{"formula": "amorphous HfO2 with a surface OH density of 6.7 nm⁻²", "case": "surface Hf atom (bonded to 6 O and H; 3.3 Å below the adsorbate-free surface's top heavy atom) beside intact adsorbed SiH3(NiPr2), adsorbate coverage of 0.84 per nm²", "xc": "PBEsol ΔSCF on r2SCAN+rVV10 geometries", "remark": "its lab check passed, but had no case like this; one small patch, and a learned potential made the glass; less sure for a transition metal in a compound", "core-level Hf 4f7/2 binding-energy shift (relative to the substrate's own line) [eV]": 0.17}
{"formula": "(101) surface of α-cristobalite SiO2 with a single-silanol density of 4.9 nm⁻²", "case": "Hf atom (in a molecule with no bond to the surface; bonded to 4 N) of intact adsorbed Hf(NEt2)4, adsorbate coverage of 0.61 per nm²", "xc": "r2SCAN ΔSCF on r2SCAN+rVV10 geometries", "remark": "not checked against measurements; at best metastable, as a reacted form is lower; less sure for a transition metal in a compound", "core-level Hf 4f7/2 binding-energy shift (relative to Hf bonded to 4 N in gaseous Hf(NEt2)4) [eV]": 0.60, "initial-state part of the Hf 4f7/2 shift (relative to Hf bonded to 4 N in gaseous Hf(NEt2)4) [eV]": 1.13, "final-state (screening) part of the Hf 4f7/2 shift (relative to Hf bonded to 4 N in gaseous Hf(NEt2)4) [eV]": -0.53}